Calculated properties

Within r2SCAN+rVV10, the reaction Si-CH3 + HBr → Si-Br + CH4 of one molecule with one Si-CH3 bond in a-SiCN:H with 39 at.% H (modeled as Si36N22C28H54) (unreacted molecule next to one representative bond, d(Si–C) = 1.86 Å, attacked Si bound to 2 N + 2 C, leaving C to 3 H + 1 Si, angles to the bond at C = 110°, 110°, 113°) (remark: the glass is a bond-switching model) is found to have an attacked-Si Bader charge of 2.97 e, a Bader charge on the leaving C atom of -0.72 e, an AIM charge on the bromine atom from the reactant molecule of -0.23 e and a Bader effective charge of the H atom that undergoes transfer of 0.17 e. Within r2SCAN+rVV10, the reaction Si-O + HF → Si-F + H-O of one molecule with one Si-O bond in glassy Al2SiO5 (at one 1.61 Å bond picked for a low product, with the attacked Si bonded to 4 O, and the leaving O to 1 Si and 1 Al at an angle of 155° to the bond, in the product) (remark: a learned potential made the glass; other bonds change too; the molecule splits at another bond first) is found to have an attacked-Si Bader charge of 3.25 e, a Bader charge on the leaving O atom of -1.47 e, an AIM charge on the fluorine atom from the reactant molecule of -0.90 e and a Bader effective charge of the H atom that undergoes transfer of 0.64 e. The reaction Si-C + H2 → Si-H + H-C of one molecule with one Si-C bond in organosilicate glass (SiCOH) with CH2 as a quarter of its bridges (modelled as Si32C16O48H32) (at one 1.87 Å bond picked as typical, with the attacked Si bonded to 1 O and 3 C, and the leaving C to 2 H and 2 Si at angles of 109°, 110° and 116° to the bond, before the molecule comes) was studied in r2SCAN+rVV10 (remark: the glass is a bond-switching model), where its attacked-Si Bader charge equals 2.92 e and its Bader charge on the leaving C atom equals -1.44 e. Within r2SCAN+rVV10, the reaction Si-N + HF → Si-F + H-N of one molecule with one Si-N bond in amorphous SiBCN with 8% H (modelled as Si28B24N54C8H10) (at one 1.67 Å bond picked as typical, with the attacked Si bonded to 3 N and 1 C, and the leaving N to 3 Si at angles of 124° and 140° to the bond, in the product) (remark: the glass is a bond-switching model; other bonds change too; the molecule falls apart with no barrier; the attacked bond doesn't fully break) is found to have an attacked-Si Bader charge of 3.04 e, a Bader charge on the leaving N atom of -2.04 e, an AIM charge on the fluorine atom from the reactant molecule of -0.89 e and a Bader effective charge of the H atom that undergoes transfer of 0.45 e.